Task: estimate the r2SCAN+rVV10 result for a cubic ZrO2(110)/bcc Mo(110) stack (remark: this method missed its lab check).
Answer: electronic permittivity of the film along the normal 5.33

Q: What does r2SCAN+rVV10 give for a tetragonal ZrO2(101)/1L-ZrS2 stack (remark: this method missed its lab check)?
A: The electronic permittivity of the film along the normal is 5.11.